Calculated properties

Na2NiIrO4 (P2/m) / HSE06 hybrid DFT / calculated least direct gap 1.65 eV